Simulation summary

Calculations on BiO2 in P42/mnm with rev-vdW-DF2 yield a density of states N(E) averaged over approximately E_F ± 0.2 eV of 0.402 states/eV per atom. Calculations on VBiAs2Cl2 in P-6m2 with rev-vdW-DF2 yield a density of states N(E) averaged over approximately E_F ± 0.2 eV of 0.796 states/eV per atom, a spin polarization near the Fermi level of 54.75 % and a highest spin magnetic moment among all atomic sites of 0.745 μB. Calculations on PbAu2P2 in Cmcm with GGA-PBEsol yield a density of states N(E) averaged over approximately E_F ± 0.2 eV of 0.330 states/eV per atom. Calculations on InAu4Ag in P-6m2 with GGA-PBEsol yield a density of states N(E) averaged over approximately E_F ± 0.2 eV of 0.283 states/eV per atom. Calculations on NbVCN in P3m1 with WC yield a density of states N(E) averaged over approximately E_F ± 0.2 eV of 0.528 states/eV per atom and a mean magnitude of the group velocity on the Fermi surface of 3.545 10⁵ m/s. Calculations on GaNiMn2N in P4/mmm (+3.6% [001]/[100] shear strain) with GGA-PBEsol yield a density of states N(E) averaged over approximately E_F ± 0.2 eV of 0.553 states/eV per atom, a spin polarization near the Fermi level of -0.03 %, a highest spin magnetic moment among all atomic sites of 1.608 μB, an E(ε) − E(0) of 2.772 meV/atom and a tangential stress of 2.398 GPa. Calculations on In in Im-3m with LDA yield a density of states N(E) averaged over approximately E_F ± 0.2 eV of 0.442 states/eV per atom, a mean magnitude of the group velocity on the Fermi surface of 15.58 10⁵ m/s, a C11 of 45.13 GPa, a C12 of 48.55 GPa and a C44 of 10.53 GPa. Calculations on CrMoC2Se2 in P2/m with GGA-PBE yield a density of states N(E) averaged over approximately E_F ± 0.2 eV of 0.484 states/eV per atom. With GFN1-xTB (tight binding), we obtain for Ge2C in P-3m1 a density of states N(E) averaged over approximately E_F ± 0.2 eV of 0.507 states/eV per atom. With GGA-PBEsol, we obtain for Cr2AlAs in P21 a density of states N(E) averaged over approximately E_F ± 0.2 eV of 0.918 states/eV per atom, a spin polarization near the Fermi level of 16.21 % and a highest spin magnetic moment among all atomic sites of 1.172 μB. Calculations on PtCoFe2 in P-6m2 (at the lattice parameters of Fe2CoNi) with GGA-PBEsol yield a density of states N(E) averaged over approximately E_F ± 0.2 eV of 1.659 states/eV per atom, a mean magnitude of the group velocity on the Fermi surface of 2.410 10⁵ m/s, a spin polarization near the Fermi level of 33.50 % and a highest spin magnetic moment among all atomic sites of 1.694 μB. With GGA-PBEsol, we obtain for PdPt3Ge2Si2 in Pm (under uniaxial strain of +1.6% in the [001] direction, other dimensions fixed) a density of states N(E) averaged over approximately E_F ± 0.2 eV of 0.258 states/eV per atom, an E(ε) − E(0) of 2.776 meV/atom and a uniaxial normal stress (compression negative) of 3.812 GPa. With GGA-PBEsol, we obtain for FeRh in Cmmm a density of states N(E) averaged over approximately E_F ± 0.2 eV of 1.249 states/eV per atom, a mean magnitude of the group velocity on the Fermi surface of 3.645 10⁵ m/s, a spin polarization near the Fermi level of -22.25 % and a highest spin magnetic moment among all atomic sites of 2.864 μB. As measured, FeRh (CsCl type, Pm-3m) has an ordered moment of 3.2 μB (for Fe, ferromagnetic phase, above transition, neutron diffraction). Calculations on MnHgSi in F-43m with GGA-PBE (remark: not the ground state) yield a density of states N(E) averaged over approximately E_F ± 0.2 eV of 0.503 states/eV per atom, a mean magnitude of the group velocity on the Fermi surface of 5.164 10⁵ m/s, a spin polarization near the Fermi level of -35.18 %, a C11 of 58.40 GPa, a C12 of 72.77 GPa and a C44 of 2.39 GPa. Calculations on ZrHfN2 in P-6m2 with GGA-PBE yield a density of states N(E) averaged over approximately E_F ± 0.2 eV of 0.748 states/eV per atom and a mean magnitude of the group velocity on the Fermi surface of 3.057 10⁵ m/s. With GGA-PBEsol, we obtain for Si3CGe2 in I-4m2 a density of states N(E) averaged over approximately E_F ± 0.2 eV of 0.089 states/eV per atom. Calculations on GaAgCaSb2 in P3m1 with LDA yield a density of states N(E) averaged over approximately E_F ± 0.2 eV of 0.294 states/eV per atom. With LDA, we obtain for PdTiSi2 in P4/mmm a density of states N(E) averaged over approximately E_F ± 0.2 eV of 0.452 states/eV per atom and a mean magnitude of the group velocity on the Fermi surface of 4.365 10⁵ m/s. Calculations on GaAlCu2Co2As2 in Pm with optB88-vdW yield a density of states N(E) averaged over approximately E_F ± 0.2 eV of 0.409 states/eV per atom. Calculations on RbCuTaN2 in P-4m2 with SCAN yield a density of states N(E) averaged over approximately E_F ± 0.2 eV of 0.548 states/eV per atom. With LDA, we obtain for GaAgOSe in Pmm2 (pressurized to 2 GPa) a density of states N(E) averaged over approximately E_F ± 0.2 eV of 0.350 states/eV per atom and a mean magnitude of the group velocity on the Fermi surface of 5.982 10⁵ m/s. Calculations on InAuAgPd in P3m1 with GGA-PBE yield a density of states N(E) averaged over approximately E_F ± 0.2 eV of 0.350 states/eV per atom and a mean magnitude of the group velocity on the Fermi surface of 8.667 10⁵ m/s. With GGA-PBEsol, we obtain for ZrC in Fm-3m (at the lattice parameters of TaC) a density of states N(E) averaged over approximately E_F ± 0.2 eV of 0.134 states/eV per atom. With r²SCAN, we obtain for MnN in P63mc (+2% equibiaxial strain in (0001), other strain components zero) a density of states N(E) averaged over approximately E_F ± 0.2 eV of 0.589 states/eV per atom, a mean magnitude of the group velocity on the Fermi surface of 3.916 10⁵ m/s, a spin polarization near the Fermi level of 8.98 % and a highest spin magnetic moment among all atomic sites of 2.393 μB. Experiment gives unstrained MnN (θ, tetragonally distorted rocksalt, I4/mmm) an ordered moment of 3.3 μB (for Mn, 298 K, neutron powder diffraction). With GGA-PBEsol, we obtain for Pt3CoGeSi3 in Pm (+1% isotropic strain within the (010) plane) a density of states N(E) averaged over approximately E_F ± 0.2 eV of 0.301 states/eV per atom. With GGA-PBE, we obtain for MoNbHf2N4 in P3m1 (-1.6% isotropic strain within the (0001) plane) a density of states N(E) averaged over approximately E_F ± 0.2 eV of 0.432 states/eV per atom, an E(ε) − E(0) of 8.794 meV/atom and a mean biaxial stress (tension positive) of -8.411 GPa. Calculations on Co4FeCrGe2 in R-3m (+2% equibiaxial strain in (0001), other strain components zero) with GGA-PBEsol (remark: doubtful: the average over energy may be far from the value at the Fermi level itself, and can even change the other way) yield a density of states N(E) averaged over approximately E_F ± 0.2 eV of 0.454 states/eV per atom and a spin polarization near the Fermi level of 48.64 %. Calculations on Hf4PdCd in C2/m (-1% uniaxial strain along [010]) with GGA-PBE yield a density of states N(E) averaged over approximately E_F ± 0.2 eV of 0.496 states/eV per atom, an E(ε) − E(0) of 0.676 meV/atom and a uniaxial normal stress (compression negative) of -1.223 GPa. With rev-vdW-DF2, we obtain for WNbS4 in P-6m2 (+1.6% isotropic strain within the (0001) plane) a density of states N(E) averaged over approximately E_F ± 0.2 eV of 0.455 states/eV per atom, an E(ε) − E(0) of 7.440 meV/atom and a mean biaxial stress (tension positive) of 4.000 GPa. Calculations on K2TlIn in F-43m (-1.6% uniaxial strain along [110]) with GGA-PBE yield a density of states N(E) averaged over approximately E_F ± 0.2 eV of 0.254 states/eV per atom, a mean magnitude of the group velocity on the Fermi surface of 5.378 10⁵ m/s, an E(ε) − E(0) of 0.482 meV/atom and a uniaxial normal stress (compression negative) of -0.229 GPa. Calculations on Zn2AuCuGe2 in R3m with GGA-PBEsol yield a density of states N(E) averaged over approximately E_F ± 0.2 eV of 0.307 states/eV per atom. With GGA-PBE, we obtain for Mn3Ta3Sb2 in Pmm2 (+2.4% isotropic strain within the (010) plane) a density of states N(E) averaged over approximately E_F ± 0.2 eV of 0.686 states/eV per atom, a spin polarization near the Fermi level of 28.58 %, a highest spin magnetic moment among all atomic sites of 2.502 μB, an E(ε) − E(0) of 17.60 meV/atom and a mean biaxial stress (tension positive) of 6.707 GPa.